Task: estimate the r2SCAN+rVV10 result for AgCd3Te4 [I-42m].
Answer: density 5.92 g/cm³, energy above competing phases 74 meV/atom, cohesive energy 2.48 eV/atom and states at Fermi level 0.46 per eV per atom

Q: What does DFT-r2SCAN give for Li$_2$Co$_{12}$Ni$_7$ [P$\bar{3}$m1]?
A: The density is 8.33 g/cm³, the energy above competing phases is 34 meV/atom, the cohesive energy is 4.39 eV/atom and the states at Fermi level is 0.61 per eV per atom.

Q: What does DFT-r2SCAN give for BaPt$_8$HgSi$_8$ [P4/m]?
A: The density is 10.83 g/cm³, the energy above competing phases is 18 meV/atom, the cohesive energy is 5.47 eV/atom and the states at Fermi level is 0.24 per eV per atom.

Task: estimate the DFT-r2SCAN result for Li$_8$Ti$_{12}$B$_{32}$F [R3m].
Answer: density 3.30 g/cm³, energy above competing phases 20 meV/atom, cohesive energy 5.98 eV/atom and states at Fermi level 0.12 per eV per atom